DFT results

r2SCAN meta-GGA run on V₄C₃N [Pm-3m, #221] finished: formation energy per atom = -0.70 eV per atom
HSE06 hybrid DFT run on Ta₄Ni₅O₁₅ [P-3, #147] finished: formation energy per atom = -2.33 eV per atom
r2SCAN meta-GGA run on AlTi₄O₂ [P6₃/mmc, #194] finished: formation energy per atom = -1.77 eV per atom
r²SCAN+U run on Fe₁₆Li₁₂SiO₃₂ [P-43m, #215] finished: formation energy per atom = -1.91 eV per atom